Calculated properties

optB88-vdW//rev-vdW-DF2 run on dissociation of adsorbed RuO4 into adsorbed RuO3 and O on CH3-precovered Ru(0001) (5.9 CH3 per nm²), surface cell area 1.02 nm² (remark: the same calculation in rev-vdW-DF2 missed its lab check on clean surfaces' barriers; an adsorbed state may be short-lived; it may split as it lands) finished: activation barrier from the adsorbed reactant = 0.04 eV
r2SCAN+rVV10//rev-vdW-DF2 run on SiH3SiH2 adsorbed on Ir(211) with an F precoverage of 12.8 nm⁻², surface cell area 1.09 nm² (remark: the same calculation in rev-vdW-DF2 missed its lab check on clean surfaces; the layer rearranges into a higher form than its reference, and a lower one may exist; an adsorbate has partly split; an adsorbed state may be short-lived) finished: formation energy (against SiH4(g) and H2(g)) = -2.81 eV
r2SCAN run on cubic yttrium oxide (Ia-3, No. 206), zirconium substituting for yttrium (Zr_Y), at the Y site with 6 O neighbors (average distance 2.28 Å), spin moment 0 μB in the +1 charge state and 1 μB in the 0 charge state, with the +1 charge state in a metastable structure (remark: from an extrapolated curve; such values missed their lab check) finished: relaxation energy (charge 0, from the geometry of charge +1) = 1.06 eV, Huang Rhys factor (charge 0, from the geometry of charge +1) = 26
rev-vdW-DF2 run on bare anatase TiO2(101), band of the Mo-O stretch of O bonded to Mo (one mode per cell) at the reacting site before the step MoO2Cl* → MoO2* + Cl* (earlier: MoO2Cl2 dissociates at its bond to Cl), cell area 1.2 nm² (remark: not checked against measurements) finished: infrared intensity (per cell, field normal to the surface) = 47 km/mol
RPBE on rescaled r2SCAN geometries run on Al3Sc (Pm-3m), free-standing 1.3 nm thick (110) film, 9 atomic layers, both faces Al-terminated, with 4.2 F atoms/nm² adsorbed in an ordered layer on the top face, 300 K, current along [1-10] (remark: not checked against measurements) finished: ballistic conductance per width = 7.63 G₀/nm, ballistic conductance per cross-sectional area = 0.449 ×10¹⁵ S/m², ratio to the bulk's ballistic conductance per area = 0.799, ratio to the bulk's conductivity (at the same constant relaxation time) = 0.471, ratio to the clean film's ballistic conductance (along the same crystal direction) = 1.05
r2SCAN+rVV10 run on amorphous HfO2 with 6.7 OH per nm², band of the O-H stretch of OH bonded to two Hf (the higher in wavenumber of 2 such; one mode per cell) at the reacting site after the step O-HfCl3* + H2O → O-HfCl2(OH)* + HCl (earlier: HfCl4 binds at O-H and loses Cl as HCl), 1.2 nm² cell (remark: such values missed their lab check in r2SCAN+rVV10; one small patch, and a learned potential made the glass; the product may have lower forms) finished: harmonic wavenumber = 3848 cm-1, anharmonic wavenumber (Morse estimate) = 3663 cm-1, harmonic wavenumber with D in place of H = 2802 cm-1
r2SCAN+rVV10 run on bare AlSb(110) surface, neutral P atom on Sb's site, 1.61 nm² surface cell (remark: this method missed its lab check) finished: segregation energy from the sixth atomic layer to the top atomic layer (negative if favourable) = 0.17 eV, segregation energy from the sixth atomic layer to the second atomic layer (negative if favourable) = -0.08 eV, segregation energy from the sixth atomic layer to the third atomic layer (negative if favourable) = 0.07 eV, segregation energy from the sixth atomic layer to the fourth atomic layer (negative if favourable) = -0.01 eV
harmonic transition-state theory on optB88-vdW//rev-vdW-DF2 run on reaction Pt(MeCp)(CH3)2* → Pt(MeCp)(CH3)* + CH3* on Si-terminated PtSi(011) (axes b < a < c) (remark: the same calculation in rev-vdW-DF2 missed its lab check on barriers) finished: log10 of the forward rate constant in s⁻¹ (200 °C) = 6.1, log10 of the forward rate constant in s⁻¹ (300 °C) = 7.2, log10 of the forward rate constant in s⁻¹ (400 °C) = 8.0, log10 of the backward rate constant in s⁻¹ (300 °C, per site at unit coverages) = -3.7
r2SCAN+rVV10 on rescaled r2SCAN geometries run on Ti2AlC (P63/mmc), P trapped at a vacancy of C, P next to 6 Ti (remark: not checked against measurements) finished: binding energy of interstitial P to the vacancy (positive if they attract, without zero-point energy) = 1.71 eV, binding energy of interstitial P to the vacancy (positive if they attract, with zero-point energy from r2SCAN) = 1.68 eV
LC-ωPBE-D3(BJ)/SMD//B3LYP-D4 run on the aqueous cleavage of the Si-N bond of Si(NH2)(OH)2-N(SiH3)2 (a cluster model of silicon nitride) by H3PO4 with H3O⁺, 3 further explicit waters, etchant at 1 mol/L, its parts already together, associative path (remark: this method missed its lab check; probably overstates the barrier, as another protonated group would leave first; ωB97M-V's Si-N barriers are far below those from measured etch rates) finished: Gibbs energy barrier at 25 °C (largest rise from the reactants or any minimum reached first) = 42.6 kJ/mol, log10 of the Eyring rate per bond in s⁻¹ (25 °C, 1 mol/L of preassociated etchant) = 5.3
r2SCAN with half a core hole run on amorphous Ga-Zn oxide (Ga:Zn = 1:5), O atom (of those within 4 Å) whose 1s level changes most at an O vacancy (charge 0) (remark: such values missed their lab check; a learned potential made the glass; some sites include a lasting rearrangement of the glass) finished: shift of the centroid of the O K-edge absorption (relative to the same atom without the defect, mean over 28 sites) = -0.04 eV, shift of the centroid of the O K-edge absorption (relative to the same atom without the defect, lowest of 28 sites) = -0.43 eV, shift of the centroid of the O K-edge absorption (relative to the same atom without the defect, highest of 28 sites) = 0.28 eV, scatter (1σ) of the shift of the centroid of the O K-edge absorption (over 28 sites) = 0.17 eV, shift of the centroid of the O K-edge absorption (relative to the same atom without the defect, mean over the 8 sites where it's bonded to 1 Ga and 2 Zn) = 0.04 eV, shift of the centroid of the O K-edge absorption (relative to the same atom without the defect, mean over the 6 sites where it's bonded to 1 Ga and 3 Zn) = -0.21 eV
PBEsol ΔSCF on r2SCAN+rVV10 geometries run on pristine palladium (111) substrate, surface Pd atom (bonded to 9 Pd, and to C of the adsorbate; 0.1 Å above the adsorbate-free surface's top heavy atom) beside intact adsorbed acetylacetone (enol), at a coverage of 0.95/nm² (remark: its lab check passed, but had no case like this) finished: core-level Pd 3d5/2 binding energy (from the Fermi level, calibrated to one measured line) = 335.39 eV, core-level Pd 3d5/2 binding-energy shift (relative to the substrate's own line) = 0.31 eV
r2SCAN molecular dynamics run on reconstructed amorphous SiO2 with OH, plus 0.7 HF per nm², recoil ejection of SiF(OH) from the surface, SiF(OH) launched as a whole along the outward normal, its Si having 2 bonds to surface O and lying 2.58 Å below the outermost atom, 1.45 nm² surface cell, T = 0 K (remark: not checked against measurements; may be off, as the trajectory didn't conserve energy well; a learned potential made the glass; the threshold for a recoil of one of its atoms alone could be quite different) finished: threshold recoil energy (at which the Si leaves as SiFO(OH)) = 15.1 eV
r2SCAN+rVV10 run on isolated Ti atom adsorbed on the clean α-Al2O3(0001) surface (remark: this method missed its lab check on barriers) finished: hopping diffusion barrier in the easiest direction = 0.995 eV
HSE06 on r2SCAN geometries run on amorphous indium gallium zinc oxide with an atomic ratio of In:Ga:Zn = 1:3:6, Zn atom (bonded to 4 O; 3.68 Å from the defect) at an O vacancy (charge +2; the missing O was bonded to 1 Ga and 2 Zn; nearest metals Zn at 1.8 Å, Ga at 2.4 Å, Zn at 2.5 Å, Zn at 2.7 Å and Ga at 2.8 Å) (remark: such values missed their lab check; a learned potential made the glass; includes a lasting rearrangement of the glass) finished: quadrupole coupling C_Q of ⁶⁷Zn = 22.2 MHz
HSE06 on r2SCAN geometries run on amorphous indium gallium zinc oxide with an atomic ratio of In:Ga:Zn = 2:1:3, O atom (bonded to 1 In, 2 Ga and 1 Zn at 1.87 to 2.57 Å), pristine, quenched model 6 (remark: such values missed their lab check; a learned potential made the glass) finished: quadrupole coupling C_Q of ¹⁷O = 3.40 MHz
PBE0-D3(BJ)/SMD//B3LYP-D4 run on Ge-Ge bond oxidation by ClO⁻ in water (Ge cluster model GeH2(OH)-GeH3), 3 extra explicit H2O, [etchant] = 1 M, multistep oxidation pathway (remark: this method missed its lab check; no saddle was found, so a constrained structure stands in for it; in ωB97M-V/SMD it lies below a neighboring minimum, so is no barrier from that side) finished: Gibbs energy of the first transition state relative to the separated reactants (Ge-O forms, 25 °C) = 32.7 kJ/mol
optB88-vdW on rev-vdW-DF2 geometries run on pristine m-WO3(001), ordered monolayer of the thiol C6HF5S (R-SH → RS* + H*, R = pentafluorophenyl, H* on a surface anion), areal density 3.69 nm⁻², 2-molecule supercell (remark: not checked against measurements; protons moved, so the layer isn't quite the equation's product) finished: reaction energy per molecule (from the uncoated surface and the gas, negative if favourable) = -1.20 eV
r2SCAN+rVV10 run on α-Fe2O3 (01-12), clean surface, reaction Fe* + SiF4(g) → [1 Si in Fe's place, with 1 F adsorbed]* + FeF3(g) at a top Fe atom (originally bonded to 5 O), 1.35 nm² surface cell (remark: not checked against measurements; a state may be metastable) finished: reaction energy of the conversion = 2.43 eV
HSE06 run on YAG (YAG), cadmium substituting for yttrium (Cd_Y) (remark: the carriers may be the host's own; a charge may not be stable; a further charge may be stable; not checked against measurements) finished: highest stable charge = 1 e
B3LYP-D4/C-PCM run on second intermediate in the aqueous cleavage of the Si-O bond of Si(CH2OH)(OH)2-OSiH3 (a cluster model of a low-k film or a silane's monolayer) by HF with H3O⁺, 3 further explicit waters, etchant at 1 mol/L, its parts already together, associative path; at this point: adduct finished: Si-O distance (bond to the leaving group) = 2.018 Å, Si-F distance (new bond) = 1.685 Å, angle between the new bond and the bond to the leaving group = 178 degrees
HSE06 on r2SCAN geometries run on amorphous indium gallium zinc oxide with an atomic ratio of In:Ga:Zn = 1:4:1, O atom (bonded to 2 Ga and 1 Zn at 1.81 to 2.09 Å), pristine, quenched model 5 (remark: such values missed their lab check; a learned potential made the glass) finished: quadrupole coupling C_Q of ¹⁷O = 4.56 MHz
TASK on r2SCAN geometries run on S-doped Ge (Fd-3m, 6.8×10²⁰ cm⁻³, 1.56 at.% substitutional S), periodic arrangement of neutral dopant atoms, undoped bulk r2SCAN cell dimensions, without spin-orbit coupling, E_CBM evaluated at L (remark: not checked against measurements; the band edge that is followed isn't the host's outermost in this method; its carriers are neither clearly free nor bound) finished: calculated change in the band gap on doping (between the host-like band edges) = -0.022 eV
binary-encounter-Bethe (BEB) theory on G0W0 levels//ωB97X-D3(BJ) run on gaseous HfFCl, name: chlorofluorohafnium (remark: not checked against measurements) finished: peak total electron-impact ionization cross section = 9.55 Å², electron energy at the peak of the ionization cross section = 69 eV
PBE0-D3(BJ)/SMD//B3LYP-D4 run on Si-N bond breaking in silicon nitride (modeled by the cluster Si(NH2)(OH)2-N(SiH3)2) by an aqueous F⁻/NH4⁺ etchant, 3 more waters included explicitly, 1 mol dm⁻³ etchant with its components already associated, proceeds associatively (remark: this method missed its lab check) finished: Gibbs energy of the third intermediate relative to the separated reactants (adduct, 25 °C) = 26.0 kJ/mol, Gibbs energy of the fourth transition state relative to the separated reactants (Si-N breaks, 25 °C) = 42.3 kJ/mol, Gibbs energy of the product complex relative to the separated reactants (25 °C) = -34.3 kJ/mol
r2SCAN run on Pt diffusion in bulk Rh (remark: this method missed its lab check) finished: energy of the substitutional Pt above the most stable state of Pt there = 0.00 eV, energy of the pair of substitutional Pt and a vacancy on Rh sites above the most stable state of Pt there = 1.69 eV
PBEsol on r2SCAN geometries run on titanium trialuminide (I4/mmm, No. 139), iridium diffusion via vacancies, starting from an Ir_Al–V_Al pair, whose minimum-energy arrangement puts Ir on the Ti sublattice (remark: not checked against measurements; activation energies built on it missed their lab check) finished: migration barrier (within the (001) plane) = 1.37 eV, upper bound on the migration barrier (in all three dimensions) = 1.95 eV, top of the highest hop in which the guest moves (above the lowest guest-vacancy pair) = 1.37 eV
r2SCAN run on AlAs (space group F-43m) doped with 3.4×10²⁰ cm⁻³ Be occupying 1.56% of the Al sublattice, periodic dopants in the neutral charge state, lattice vectors of the r2SCAN-relaxed undoped host, spin-orbit effects omitted (remark: not checked against measurements) finished: Fermi level below the valence band edge = 0.090 eV, Fermi level below the conduction band edge = 1.879 eV
HSE06 ΔSCF on r2SCAN geometries run on amorphous In-Ga oxide (In:Ga = 1:5), Ga atom (neighbours O at 1.86, 1.89 and 1.93 Å; H at 1.53 Å; nearest metal Ga at 3.12 Å; 1.53 Å from the defect) at interstitial H (charge -1; as H on metal; nearest metals Ga at 1.5 Å, Ga at 2.7 Å, Ga at 2.8 Å, Ga at 2.9 Å and Ga at 3.1 Å) (remark: not checked against measurements; a learned potential made the glass; usually not the lowest form at this charge; without the cell's charged background, about 0.2 eV higher per unit of positive charge) finished: core-level Ga 2p binding-energy shift (relative to its element's mean in the defect-free film) = -0.22 eV
HSE06 run on Si on Ga's site with added H near the interface of SiO2 on the polar faces of GaN, interface 1 (SiO2 on Ga-polar GaN(0001)), 3.3 Å into the GaN (remark: one site in one model; its depth differs with its charge) finished: net spin moment (charge state +1) = 1 μB, largest Hirshfeld spin of one atom, on Ga (charge state +1) = 0.48 μB
HSE06 on r2SCAN geometries run on amorphous indium gallium zinc oxide with an atomic ratio of In:Ga:Zn = 1:3:2, O atom (bonded to 1 In and 2 Ga at 1.82 to 2.15 Å), pristine, quenched model 6 (remark: such values missed their lab check; a learned potential made the glass) finished: quadrupole coupling C_Q of ¹⁷O = 4.46 MHz
finite-field PBEsol run on hydroxyl-covered monoclinic ZrO2(-111) with 4.5 bridged OH groups per nm², those unreacted O-H bonds that were held in place (5 per cell) around the step O-H* + SiMe3(NMe2) → O-SiMe3* + HNMe2, cell area 1.3 nm² (remark: not checked against measurements; each bond is taken as a local mode) finished: summed infrared intensity of their stretches (before the step, field normal to the surface) = 24 km/mol